amorphous InGaZnO4 of low density (4.75 g/cm³), O atom (bonded to 1 In, 1 Ga and 2 Zn; 2.65 Å from the defect) at an O vacancy (charge 0; the missing O was bonded to 2 In, 1 Ga and 1 Zn; nearest metals Ga at 2.0 Å, Zn at 2.5 Å, In at 2.6 Å, In at 2.9 Å and Zn at 3.3 Å) by HSE06 on r²SCAN geometries (remark: such values missed their lab check; a learned potential made the glass) -> ¹⁷O QCC (C_Q) -2.55 MHz